intermetallic SrZrPd2 (P4/mmm) by PBEsol => lowest q = 0 optical phonon frequency ν_opt (minus sign if imaginary) 66.13 cm⁻¹
Ta6CrRu (I4/mmm) by MACE-MPA-0 (machine-learned potential) => lowest q = 0 optical phonon frequency ν_opt (minus sign if imaginary) 102.2 cm⁻¹
Mn3Si (manganese silicide) (Pmmn) by PET-OMat-S (machine-learned potential) => lowest q = 0 optical phonon frequency ν_opt (minus sign if imaginary) 99.62 cm⁻¹
intermetallic NiCu2Al3 (P4/mmm) by PET-OMat-S (machine-learned potential) => lowest q = 0 optical phonon frequency ν_opt (minus sign if imaginary) 117.8 cm⁻¹
Y3C2 (yttrium carbide) (R-3m) by SevenNet-l3i5 (machine-learned potential) => lowest q = 0 optical phonon frequency ν_opt (minus sign if imaginary) 82.23 cm⁻¹
YCoSb2 (yttrium cobalt antimonide) (P4/nmm) by PBEsol => lowest q = 0 optical phonon frequency ν_opt (minus sign if imaginary) 64.49 cm⁻¹
intermetallic InNiBi (F-43m) by PBEsol => lowest q = 0 optical phonon frequency ν_opt (minus sign if imaginary) 119.1 cm⁻¹
TiFeCuAl (F-43m) by PBEsol => lowest q = 0 optical phonon frequency ν_opt (minus sign if imaginary) 171.1 cm⁻¹
YPtAg2 (I4/mmm) by PET-OMAD-S (machine-learned potential) => lowest q = 0 optical phonon frequency ν_opt (minus sign if imaginary) 85.51 cm⁻¹
intermetallic Mg2Co3Ga (P63/mmc) by PBEsol => lowest q = 0 optical phonon frequency ν_opt (minus sign if imaginary) 106.1 cm⁻¹
SrCaMgP2 (strontium calcium magnesium phosphide) (Cmc21) by PET-OMAD-S (machine-learned potential) => lowest q = 0 optical phonon frequency ν_opt (minus sign if imaginary) 89.84 cm⁻¹
TiNi4 (I4/m) by PBEsol => lowest q = 0 optical phonon frequency ν_opt (minus sign if imaginary) 169.7 cm⁻¹
intermetallic FePt2Ni2 (R3m) by EAM (force field) => lowest q = 0 optical phonon frequency ν_opt (minus sign if imaginary) 44.75 cm⁻¹
Mg2CuNiGe2 (magnesium copper nickel germanide) (Ibam) by PBEsol => lowest q = 0 optical phonon frequency ν_opt (minus sign if imaginary) 73.50 cm⁻¹
intermetallic RhBi4 (P4/nbm) by PBEsol => lowest q = 0 optical phonon frequency ν_opt (minus sign if imaginary) 48.97 cm⁻¹
NaSO2Br (P21/m) by PBEsol => lowest q = 0 optical phonon frequency ν_opt (minus sign if imaginary) 37.17 cm⁻¹
CaNi4Sb2 (calcium nickel antimonide) (P42/mnm) by PBEsol => lowest q = 0 optical phonon frequency ν_opt (minus sign if imaginary) 69.27 cm⁻¹
CaRhP (calcium rhodium phosphide) (P213) by PBEsol => lowest q = 0 optical phonon frequency ν_opt (minus sign if imaginary) 78.35 cm⁻¹
intermetallic MgHf5Ir6 (Immm) by PBEsol => lowest q = 0 optical phonon frequency ν_opt (minus sign if imaginary) 46.71 cm⁻¹
ordered In0.2Ga0.6Al0.2P (Cm) by PET-OMat-S (machine-learned potential) => lowest q = 0 optical phonon frequency ν_opt (minus sign if imaginary) 65.74 cm⁻¹
intermetallic Ta2Pd (P4/nmm) by PBEsol => lowest q = 0 optical phonon frequency ν_opt (minus sign if imaginary) 82.50 cm⁻¹
ZrS2I2 (C2/m) by rVV10 => lowest q = 0 optical phonon frequency ν_opt (minus sign if imaginary) 50.81 cm⁻¹
intermetallic Fe5Pt3Pd2 (P4/mmm) by MACE-MPA-0 (machine-learned potential) => lowest q = 0 optical phonon frequency ν_opt (minus sign if imaginary) 43.54 cm⁻¹
intermetallic Sc3Pt2Al (Immm) by PET-OMat-S (machine-learned potential) => lowest q = 0 optical phonon frequency ν_opt (minus sign if imaginary) 53.25 cm⁻¹
intermetallic CoPdNi4 (P3m1) by EAM (force field) => lowest q = 0 optical phonon frequency ν_opt (minus sign if imaginary) 57.77 cm⁻¹
intermetallic ZrNb2Mo2 (Cmcm) by PET-MAD-S 1.6 (machine-learned potential) => lowest q = 0 optical phonon frequency ν_opt (minus sign if imaginary) 64.08 cm⁻¹
intermetallic FePt2Au (R-3m) by PET-OMat-S (machine-learned potential) => lowest q = 0 optical phonon frequency ν_opt (minus sign if imaginary) 41.73 cm⁻¹
Y2ScN3 (yttrium scandium nitride) (P-3m1) by PET-MAD-S 1.6 (machine-learned potential) => lowest q = 0 optical phonon frequency ν_opt (minus sign if imaginary) 125.3 cm⁻¹
intermetallic FeCo5Ni12 (Cmmm) by PET-OMat-S (machine-learned potential) => lowest q = 0 optical phonon frequency ν_opt (minus sign if imaginary) 113.8 cm⁻¹
intermetallic VPt8 (I4/mmm) by MEAM (force field) => lowest q = 0 optical phonon frequency ν_opt (minus sign if imaginary) 103.5 cm⁻¹
SnHgSe2 (tin mercury selenide) (R3m) by rVV10 => lowest q = 0 optical phonon frequency ν_opt (minus sign if imaginary) 20.79 cm⁻¹
Sc2Hf3N4 (scandium hafnium nitride) (P-3m1) by PET-OMAD-S (machine-learned potential) => lowest q = 0 optical phonon frequency ν_opt (minus sign if imaginary) 68.26 cm⁻¹